Calculated properties

[PET-OMat-S+D3(BJ) (machine-learned potential)] In3GaSe2S2 (P3m1), -3.6% isotropic strain within the (0001) plane: strain energy Es = 20.87 meV per atom, average in-plane stress (tensile positive) = -3.701 GPa
[MACE-MPA-0 (machine-learned potential)] Nb2CAs MAX phase (P63/mmc), +1.5% biaxial strain in the (0001) plane, other dimensions held: strain energy Es = 8.556 meV per atom, average in-plane stress (tensile positive) = 5.995 GPa
[PET-OMAD-S (machine-learned potential)] Cu2ZnO4 (I41/a), +1% isotropic strain within the (110) plane: strain energy Es = 1.043 meV per atom, average in-plane stress (tensile positive) = 1.692 GPa
[MACE-MPA-0+D3(BJ) (machine-learned potential)] CdCl2 (R-3m), +3% [0001]/[1-100] shear strain: strain energy Es = 0.296 meV per atom, shear stress component = 0.128 GPa
[PBEsol] ScCu2InO4 (P-3m1), +1.5% isotropic strain within the (0001) plane: strain energy Es = 2.750 meV per atom
[PET-OMat-S+D3(BJ) (machine-learned potential)] Ge5SiN8 (R-3m), +3% biaxial strain in the (0001) plane: strain energy Es = 29.64 meV per atom, average in-plane stress (tensile positive) = 15.25 GPa
[PET-OMAD-S (machine-learned potential)] PdPtAsI, sheet, -1% biaxial strain in its plane: strain energy Es = 2.303 meV per atom, avg. in-plane σ2D (tension > 0) = -1.087 N/m
[PBEsol] orthorhombic LaTiO3, +0.75% isotropic strain within the (001) plane: strain energy Es = 0.933 meV per atom, average in-plane stress (tensile positive) = 1.871 GPa
[PET-MAD-S 1.6+D3(BJ) (machine-learned potential)] SnGeO4 (Pnc2), +3% (001) biaxial strain, out-of-plane dimension fixed: strain energy Es = 29.46 meV per atom, average in-plane stress (tensile positive) = 14.09 GPa
[SevenNet-l3i5 (machine-learned potential)] WMoN2 (Pmm2), +1.5% uniaxial strain along [010]: strain energy Es = 2.914 meV per atom, uniaxial stress (tension positive) = 5.976 GPa
[SevenNet-l3i5 (machine-learned potential)] AgSnF6 (P-1), -3% isotropic strain within the (001) plane (remark: doubtful: it relaxed to a cell whose proportions differ from the given one's by over 8%): strain energy Es = 1.631 meV per atom, average in-plane stress (tensile positive) = -0.600 GPa
[PBEsol] rutile (TiO2), -1.2% isotropic strain within the (100) plane: strain energy Es = 3.034 meV per atom, average in-plane stress (tensile positive) = -3.740 GPa
[PBEsol] Pb4S3Se (R-3m), -3% biaxial strain in the (0001) plane, other dimensions held: strain energy Es = 20.22 meV per atom, average in-plane stress (tensile positive) = -4.297 GPa
[CHGNet 0.3.0 (machine-learned potential)] Ba3Au2 (R-3), -1% isotropic strain within the (0001) plane: strain energy Es = 0.639 meV per atom, average in-plane stress (tensile positive) = -0.269 GPa
[PET-MAD-S 1.6+D3(BJ) (machine-learned potential)] trigonal Se, +2% (0001) biaxial strain, out-of-plane dimension fixed (remark: doubtful: it relaxed to a cell whose proportions differ from the given one's by over 8%): strain energy Es = 1.181 meV per atom, average in-plane stress (tensile positive) = 0.314 GPa
[MACE-MPA-0 (machine-learned potential)] Sn3Si2Ge5 (R3m), uniaxial [0001] strain of +1.6%, laterally clamped: strain energy Es = 2.037 meV per atom, uniaxial stress (tension positive) = 1.536 GPa